Simulation summary

LAK on r²SCAN geometries predicts that a Zn atom (bonded to 4 O; 3.77 Å from the defect) at interstitial H (charge +1; as a hydroxyl; nearest metals Ga at 2.3 Å, Ga at 2.7 Å, Zn at 2.7 Å, In at 2.8 Å and Zn at 3.0 Å) in non-crystalline InGaZnO$_4$ formed by cooling at 270 kelvin per picosecond (remark: such values missed their lab check; a learned potential made the glass) has a C_Q (e²qQ/h) of ⁶⁷Zn of -26.0 MHz.

DFT-r2SCAN predicts that a Zn atom (bonded to 5 O; 3.76 Å from the defect) at an O vacancy (charge 0; the missing O was bonded to 1 In and 2 Ga; nearest metals Ga at 1.6 Å, Ga at 1.7 Å, In at 2.0 Å, Ga at 3.0 Å and Ga at 3.3 Å) in amorphous In-Ga-Zn-O (In:Ga:Zn = 1:4:1) (remark: such values missed their lab check; a learned potential made the glass; the sign means little, as η is near 1) has a C_Q (e²qQ/h) of ⁶⁷Zn of -26.5 MHz and a quadrupole asymmetry parameter η of 0.93.

HSE06 on r²SCAN geometries predicts that a Zn atom (bonded to 4 O and 1 H; to 4 O without the defect; 1.84 Å from the defect) at interstitial H (charge -1; as H on metal; nearest metals Zn at 1.7 Å, Zn at 1.8 Å, In at 2.2 Å, Zn at 3.3 Å and Zn at 3.3 Å) in In-Zn-O in the amorphous phase (In:Zn at. ratio 1:1) (remark: such values missed their lab check; a learned potential made the glass; usually not the lowest form at this charge; includes a lasting rearrangement of the glass; the sign means little, as η is near 1) has a C_Q (e²qQ/h) of ⁶⁷Zn of 26.3 MHz.

HSE06 on r²SCAN geometries predicts that a Zn atom (bonded to 5 O; 3.61 Å from the defect) at an O vacancy holding two H (charge 0; as two H on metals; the missing O was bonded to 2 In, 1 Ga and 1 Zn; nearest metals Ga at 2.0 Å, In at 2.4 Å, Zn at 2.4 Å, In at 2.5 Å and In at 3.2 Å) in amorphous In-Ga-Zn-O (In:Ga:Zn = 4:1:1) (remark: such values missed their lab check; a learned potential made the glass) has a C_Q (e²qQ/h) of ⁶⁷Zn of 31.8 MHz.

r²SCAN with semicore states gives a Zn atom (bonded to 4 O at 1.92 to 2.05 Å) in amorphous In-Ga-Zn-O (In:Ga:Zn = 1:1:2) (pristine structure from quench run 5) (remark: such values missed their lab check; a learned potential made the glass) a C_Q (e²qQ/h) of ⁶⁷Zn of -21.1 MHz.

DFT-r2SCAN predicts that a Zn atom (bonded to 4 O; 3.03 Å from the defect) at an O vacancy (charge +2; the missing O was bonded to 2 Ga and 2 Zn; nearest metals Ga at 1.8 Å, Zn at 2.3 Å, Zn at 2.6 Å, Ga at 2.6 Å and Zn at 3.0 Å) in Ga-Zn-O in the amorphous phase (Ga:Zn at. ratio 2:1) (remark: such values missed their lab check; a learned potential made the glass; includes a lasting rearrangement of the glass) has a C_Q (e²qQ/h) of ⁶⁷Zn of -20.6 MHz and a quadrupole asymmetry parameter η of 0.70.

LAK on r²SCAN geometries predicts that a Zn atom (bonded to 4 O; 3.57 Å from the defect) at interstitial H (charge -1; as a hydroxyl; nearest metals Zn at 2.2 Å, Zn at 2.4 Å, Zn at 2.4 Å, Ga at 2.6 Å and In at 2.9 Å) in amorphous In-Ga-Zn-O (In:Ga:Zn = 1:1:4) (remark: such values missed their lab check; a learned potential made the glass; it may ionize in a larger cell; metals trap two of the electrons, and in HSE06 such forms are almost never as stable as charge +1) has a C_Q (e²qQ/h) of ⁶⁷Zn of 18.1 MHz.

HSE06 on r²SCAN geometries predicts that a Zn atom (neighbours O at 1.87, 1.92, 2.00 and 2.02 Å; nearest metal Zn at 2.86 Å; 2.52 Å from the defect) at interstitial H (charge +1; as a hydroxyl; nearest metals Zn at 2.5 Å, In at 2.5 Å, Zn at 2.7 Å, In at 2.8 Å and Ga at 3.5 Å) in amorphous In-Ga-Zn-O (In:Ga:Zn = 3:1:2) (remark: such values missed their lab check; a learned potential made the glass; includes a lasting rearrangement of the glass) has a C_Q (e²qQ/h) of ⁶⁷Zn of -26.2 MHz and a quadrupole asymmetry parameter η of 0.62.

LAK on r²SCAN geometries predicts that a Zn atom (bonded to 4 O; 3.67 Å from the defect) at interstitial H (charge -1; as H on metal; nearest metals In at 1.9 Å, In at 2.0 Å, In at 2.2 Å, Zn at 2.9 Å and In at 3.5 Å) in amorphous In-Ga-Zn-O (In:Ga:Zn = 5:1:6) (remark: such values missed their lab check; a learned potential made the glass; usually not the lowest form at this charge; includes a lasting rearrangement of the glass) has a C_Q (e²qQ/h) of ⁶⁷Zn of 15.1 MHz.

DFT-r2SCAN gives a Zn atom (bonded to 4 O; 3.53 Å from the defect) at interstitial H (charge -1; as a hydroxyl; nearest metals Zn at 2.3 Å, Zn at 2.4 Å, Ga at 2.5 Å, Zn at 2.5 Å and Zn at 2.6 Å) in amorphous Ga-Zn oxide (Ga:Zn = 1:5) (remark: such values missed their lab check; a learned potential made the glass; it may ionize in a larger cell; metals trap two of the electrons, and in HSE06 such forms are almost never as stable as charge +1; includes a lasting rearrangement of the glass) a C_Q (e²qQ/h) of ⁶⁷Zn of -16.0 MHz and a quadrupole asymmetry parameter η of 0.70.

HSE06 on r²SCAN geometries gives a Zn atom (bonded to 5 O; to 4 O without the defect; 2.45 Å from the defect) at interstitial H (charge -1; as a hydroxyl; nearest metals Zn at 2.3 Å, Zn at 2.4 Å, Ga at 2.6 Å, Ga at 2.6 Å and Ga at 2.9 Å) in Ga-Zn-O in the amorphous phase (Ga:Zn at. ratio 1:2) (remark: such values missed their lab check; a learned potential made the glass; metals trap two of the electrons, and in HSE06 such forms are almost never as stable as charge +1) a C_Q (e²qQ/h) of ⁶⁷Zn of 14.6 MHz.

LAK on r²SCAN geometries predicts that a Zn atom (bonded to 4 O; 3.29 Å from the defect) at an O vacancy holding one H (charge -1; as H on metal; the missing O was bonded to 1 In, 1 Ga and 1 Zn; nearest metals Ga at 1.4 Å, In at 1.8 Å, Zn at 2.2 Å, In at 3.2 Å and Zn at 3.3 Å) in amorphous In-Ga-Zn-O (In:Ga:Zn = 4:2:3) (remark: such values missed their lab check; a learned potential made the glass; it may ionize in a larger cell; metals trap two of the electrons, and in HSE06 such forms are almost never as stable as charge +1) has a C_Q (e²qQ/h) of ⁶⁷Zn of -22.2 MHz.

DFT-r2SCAN predicts that a Zn atom (bonded to 4 O; 3.41 Å from the defect) at an O vacancy holding one H (charge -1; as H on metal; the missing O was bonded to 2 In and 1 Zn; nearest metals Zn at 1.8 Å, In at 2.1 Å, In at 2.3 Å, In at 3.3 Å and In at 3.4 Å) in amorphous In-Ga-Zn-O (In:Ga:Zn = 2:1:3) (remark: such values missed their lab check; a learned potential made the glass; metals trap two of the electrons, and in HSE06 such forms are almost never as stable as charge +1; includes a lasting rearrangement of the glass) has a C_Q (e²qQ/h) of ⁶⁷Zn of 20.8 MHz and a quadrupole asymmetry parameter η of 0.70.

DFT-r2SCAN predicts that a Zn atom (bonded to 5 O; 3.14 Å from the defect) at interstitial H (charge +1; as a hydroxyl; nearest metals Ga at 2.5 Å, Zn at 2.6 Å, In at 2.8 Å, In at 2.8 Å and In at 3.0 Å) in amorphous In-Ga-Zn-O (In:Ga:Zn = 2:2:1) (remark: such values missed their lab check; a learned potential made the glass) has a C_Q (e²qQ/h) of ⁶⁷Zn of 8.6 MHz and a quadrupole asymmetry parameter η of 0.26.

r²SCAN with semicore states predicts that a Zn atom (bonded to 4 O at 1.88 to 2.17 Å) in In-Zn-O in the amorphous phase (In:Zn at. ratio 1:3) (pristine structure from quench run 1) (remark: such values missed their lab check; a learned potential made the glass; the sign means little, as η is near 1) has a C_Q (e²qQ/h) of ⁶⁷Zn of -35.9 MHz.

DFT-r2SCAN gives a Zn atom (bonded to 4 O; 3.90 Å from the defect) at an O vacancy holding two H (charge 0; as two H on metals; the missing O was bonded to 1 In and 3 Zn; nearest metals Zn at 2.0 Å, Zn at 2.1 Å, In at 2.4 Å, Zn at 2.6 Å and Zn at 2.6 Å) in In-Zn-O in the amorphous phase (In:Zn at. ratio 1:5) (remark: such values missed their lab check; a learned potential made the glass) a C_Q (e²qQ/h) of ⁶⁷Zn of 18.7 MHz and a quadrupole asymmetry parameter η of 0.83.

DFT-r2SCAN predicts that a Zn atom (bonded to 4 O; 3.98 Å from the defect) at interstitial H (charge -1; as H on metal; nearest metals Ga at 1.6 Å, Zn at 1.9 Å, Ga at 2.5 Å, Zn at 3.2 Å and Zn at 3.5 Å) in amorphous In-Ga-Zn-O (In:Ga:Zn = 1:3:6) (remark: such values missed their lab check; a learned potential made the glass; usually not the lowest form at this charge; the sign means little, as η is near 1) has a C_Q (e²qQ/h) of ⁶⁷Zn of 13.8 MHz and a quadrupole asymmetry parameter η of 0.92.

HSE06 on r²SCAN geometries gives a Zn atom (bonded to 4 O; 3.91 Å from the defect) at interstitial H (charge -1; as H on metal; nearest metals In at 1.8 Å, In at 2.3 Å, In at 2.4 Å, Zn at 2.7 Å and In at 3.4 Å) in amorphous In-Ga-Zn oxide (In:Ga:Zn = 5:1:3) (remark: such values missed their lab check; a learned potential made the glass; usually not the lowest form at this charge; includes a lasting rearrangement of the glass) a C_Q (e²qQ/h) of ⁶⁷Zn of 24.0 MHz.

LAK on r²SCAN geometries predicts that a Zn atom (neighbours O at 1.92, 1.98 and 2.00 Å; H at 1.68 Å; nearest metal In at 2.79 Å; 1.68 Å from the defect) at interstitial H (charge -1; as H on metal; nearest metals Zn at 1.7 Å, In at 1.9 Å, Zn at 2.5 Å, Ga at 3.0 Å and In at 3.1 Å) in amorphous In-Ga-Zn-O (In:Ga:Zn = 3:1:1) (remark: such values missed their lab check; a learned potential made the glass; usually not the lowest form at this charge; the sign means little, as η is near 1) has a C_Q (e²qQ/h) of ⁶⁷Zn of 12.8 MHz and a quadrupole asymmetry parameter η of 0.95.

DFT-r2SCAN predicts that a Zn atom (bonded to 4 O at 1.87 to 2.09 Å) in amorphous In-Ga-Zn-O (In:Ga:Zn = 2:1:2) (pristine structure from quench run 4) (remark: such values missed their lab check; a learned potential made the glass) has a C_Q (e²qQ/h) of ⁶⁷Zn of 29.1 MHz and a quadrupole asymmetry parameter η of 0.76.

r²SCAN with semicore states predicts that a Zn atom (bonded to 4 O at 1.89 to 2.12 Å) in In-Zn-O in the amorphous phase (In:Zn at. ratio 1:2) (pristine structure from quench run 2) (remark: such values missed their lab check; a learned potential made the glass) has a C_Q (e²qQ/h) of ⁶⁷Zn of -28.4 MHz.